Simulation summary

According to HSEsol, Li2MnO2F in Cc, monoclinic has a net moment of 0.67 μB per atom.

Experimentally, HfO2 (phase not stated) has a smallest direct gap of 5.9 eV. According to HSE06@PBE, tetragonal HfO2 has a calculated smallest direct gap of 6.530 eV.

At the DFT-LDA level, H4MgZnO4 in C2/m, monoclinic (+1.5% uniaxial deformation along [010], cell otherwise fixed) shows an energy relative to the unstrained cell of 0.959 meV/atom and a uniaxial stress, positive in tension of 2.743 GPa.

According to DFT (PBE), ZrTi3Si2Ge2 in Pmmm, orthorhombic has an energy of formation of -0.48 eV per atom.